{"compound": "hydrogenated amorphous silicon (a-Si:H) containing 10% hydrogen (H12Si108 supercell)", "system": "reaction Si-Si + HCl → Si-Cl + H-Si of one molecule with one Si-Si bond, at one 2.43 Å bond picked for a low product, with the attacked Si bonded to 4 Si, and the leaving Si to 4 Si at angles of 62°, 91° and 119° to the bond, in the product", "method": "r2SCAN+rVV10", "remark": "a learned potential made the glass; the molecule falls apart with no barrier", "distance from the attacked Si to the leaving Si [Å]": 3.48, "distance from the attacked Si to the molecule's Cl [Å]": 2.10, "distance from the molecule's Cl to the transferred H [Å]": 5.62, "distance from the leaving Si to the transferred H [Å]": 1.50}